Calculated properties

Within r2SCAN with HSE06 band edges, Li in an interstitial position ($\mathrm{Li_{i}}$) in Zn$_4$SeS$_3$ (P$\bar{4}$3m) (an ordered alloy, in the growth that favours it most, with chemical potentials relative to the elements of -1.29 eV for Li) (remark: a lower state may be missing; not checked against measurements) is found to have a ΔE$_f$(q = +1) with the Fermi energy at the VBM of -1.08 eV, a ΔE$_f$(q = -1) with the Fermi energy at the VBM of 5.44 eV and a defect formation energy at mid-gap of 0.43 eV.
An ordered monolayer of the carboxylic acid C7H5F9O2 (R-COOH → RCOO* + ½ H2, R = 1H,1H,2H,2H-perfluorohexyl) on bare Ag(111) was studied in rev-vdW-DF2 (remark: not checked against measurements; a small difference, which magnifies errors), where its reaction energy per additional molecule as coverage goes from 2.32 to 2.78 nm⁻² (negative if favourable) equals -0.6 eV and its reaction energy per additional molecule as coverage goes from 2.78 to 3.47 nm⁻² (negative if favourable) equals -0.8 eV.
Within HSE06 hybrid DFT, centrosymmetric tetragonal P42/nmc ZrO$_2$ with S on 1.56% of the anion positions (stress-free, Zr32O63S cell) (remark: not checked against measurements; the tetragonal cell is distorted, and is tetragonal only on average) is found to have a minimum pseudocubic lattice parameter of 5.116 angstrom, an intermediate pseudo-cubic cell parameter of 5.120 angstrom and a longest pseudocubic lattice parameter of 5.270 angstrom.
Within DFT (PBEsol), an isolated Co atom adsorbed on Ru(0001) covered by two pseudomorphic Pt overlayers (remark: the same calculation in r2SCAN+rVV10 missed its lab check on metal adatoms; the adatom is metastable, as it's lower once it enters or rearranges the surface; the added element's arrangement is assumed) is found to have an adsorption energy relative to the free atom (negative = bound) of -4.365 eV.
the gas-phase dissociative electron attachment e⁻ + Mn(MeCp)(CO) → Mn(MeCp)⁻ + CO was studied in CCSD(T)//ωB97X-D3(BJ) (remark: not checked against measurements; spin-contaminated), where its E$_{th}$ (thermochemical, 0 K) equals -0.15 eV.
Within transition-state theory on r2SCAN+rVV10, the reaction O-ZnEt* + H2O → O-Zn(OH)* + C2H6 (co-reactant's ligand exchange; following O-H* + ZnEt2 → O-ZnEt* + C2H6; the grafted Zn is bonded to one O and two OH of the surface) on α-Al$_2$O$_3$(0001) hydroxylated to 15.3 bridging OH/nm² (1.37 nm² cell) (remark: this method missed its lab check on barriers; the reference surface relaxed to a lower form) is found to have a base-10 logarithm of the forward reaction rate (s⁻¹ per vacant site) for the gaseous reactant at 1 Torr and 100 °C of -5.6, a base-10 logarithm of the forward reaction rate (s⁻¹ per vacant site) for the gaseous reactant at 1 Torr and 200 °C of -3.8, a base-10 logarithm of the forward reaction rate (s⁻¹ per vacant site) for the gaseous reactant at 1 Torr and 300 °C of -2.7, a base-10 logarithm of the forward reaction rate (s⁻¹ per vacant site) for the gaseous reactant at 1 Torr and 400 °C of -1.8, a lg(k/s⁻¹) for passage over the barrier from the adsorbed state at 100 °C of -3.7 and a lg(k/s⁻¹) for passage over the barrier from the adsorbed state at 200 °C of -0.3.
An In atom (bonded to 6 O; 3.27 Å from the defect) at interstitial H (charge -1; as H on metal; nearest metals Zn at 1.6 Å, Zn at 1.8 Å, Ga at 2.5 Å, Zn at 3.1 Å and In at 3.2 Å) in amorphous 1:3:6 indium-gallium-zinc oxide was studied in HSE06 on r2SCAN geometries (remark: such values missed their lab check, which had only other elements; a learned potential made the glass; usually not the lowest form at this charge), where its C_Q(¹¹⁵In) equals -120 MHz.
An O atom (bonded to 2 In and 2 Ga; 2.52 Å from the defect) at an O vacancy holding two H (charge 0; as two H on metals; the missing O was bonded to 2 In and 2 Ga; nearest metals In at 1.9 Å, Ga at 2.1 Å, In at 2.1 Å, Ga at 2.9 Å and Ga at 3.4 Å) in amorphous oxide of In and Ga in the atomic ratio 2:1 was studied in r2SCAN meta-GGA (remark: such values missed their lab check; a learned potential made the glass; includes a lasting rearrangement of the glass), where its ¹⁷O quadrupole coupling C_Q (eQV_zz/h) equals 0.76 MHz and its quadrupolar asymmetry parameter η$_Q$ equals 0.49.
An O atom (bonded to 3 In and 1 Zn at 1.97 to 2.26 Å) in amorphous 3:1:1 indium-gallium-zinc oxide (defect-free, quenched sample 5) was studied in r2SCAN with semicore states (remark: such values missed their lab check; a learned potential made the glass; the sign means little, as η is near 1), where its ¹⁷O quadrupole coupling C_Q (eQV_zz/h) equals -1.41 MHz.
one N$_2$ molecule on a suspended 1H-MoS$_2$ monolayer with a MoS₆ vacancy (one Mo plus its six S neighbours) was studied in rev-vdW-DF2 on r2SCAN+rVV10 geometries (remark: r2SCAN+rVV10 missed its lab check on the few such cases measured; the empty opening is metastable; the gas bonds to the opening on its way, and may stay there; the molecule can also react with the sheet; partly strain, at r2SCAN+rVV10's lattice constant), where its E$_{TS}$ − E$_{sheet}$ − E$_{gas}$ for permeation equals 0.050 eV and its E$_a$ for membrane permeation (from the physisorbed state) equals 0.172 eV.
Within r2SCAN meta-GGA, Ta on V's site in V2N (P-31m) (remark: not checked against measurements) is found to have a defect formation energy of dissolved Ta, chemical potentials fixed by bulk Ta and bulk V of 0.48 eV.
the gas-phase dissociative ionization e⁻ + Hf(OMe)4(OMe2) → Hf(OMe)3(OMe2) + OCH3⁺ (rearranged) + 2 e⁻ was studied in PBE0-D3(BJ)//ωB97X-D3(BJ) (remark: not checked against measurements), where its E$_{th}$ (thermochemical, 0 K) equals 12.25 eV.
An ordered monolayer of the alkyne C8H6 (Ge-H* + R-C≡CH → Ge-CH=CHR*, R = phenyl) on H-passivated Ge(111) surface with one H per top-layer Ge was studied in BEEF-vdW on rev-vdW-DF2 geometries (remark: this kind of calculation missed its lab check), where its surface density that minimises the energy per molecule, of the two values 3.61 and 4.81 equals 3.61 molecules/nm².
The reaction Te (adatom) + Sb (top layer) → Te (top layer) + Sb (adatom) (an adatom's exchange into the top layer) on bare GaSb(110) surface (1.58 nm² cell) was studied in transition-state theory on RPBE//r2SCAN+rVV10 (remark: not checked against measurements), where its log10 of the rate constant in s⁻¹ at 400 °C equals 7.4, its log10 of the rate constant in s⁻¹ at 550 °C equals 8.4 and its log10 of the rate constant in s⁻¹ at 700 °C equals 9.1.
Within r2SCAN molecular dynamics, the recoil ejection of Cl from the surface of OH-terminated a-InGaZnO$_4$, reconstructed, then dosed with HCl at 0.9 nm⁻² (kick along the outward normal to the Cl atom, which has 1 Cl-In bond to the surface and is outermost, 1.16 nm² cell at 0 K) (remark: not checked against measurements; it probably comes clear as an ion, and the cost of making it neutral is counted; a learned potential made the glass) is found to have an estimated residual outward kinetic energy of Cl after escape, for a recoil energy of 4.817 eV of 0.10 eV.
Within ωB97M-V//r2SCAN+rVV10, the reaction Al* + 3 F* + 2 Hdmae(g) → AlF(dmae)2(g) + 2 HF(g) (dmae = 2-dimethylaminoethoxide) at the added Al atom (originally bonded to 5 F) on α-AlF$_3$(01$\bar{1}$2) carrying one AlF$_3$ adspecies (1.92 nm² cell) (remark: r2SCAN+rVV10 missed its lab check on which materials etch) is found to have a ΔE$_{rxn}$ per atom removed (overall reaction) of 2.23 eV.